First-principles data

[PBEsol on HSE06 geometries] α-aluminum(III) oxide, Zr-Zr pair (Zr_Al–Zr_Al), charge -1, spin 1/2, about Ci symmetry, nucleus: Al with 6 O at 1.74 to 2.05 Å, 3.33 Å from the atom with the most spin, mean of 2 alike (remark: the isotropic part lacks core polarization): isotropic ²⁷Al hyperfine coupling a = 20.0 MHz, axial ²⁷Al hyperfine coupling b (A∥ = a + 2b) = 1.09 MHz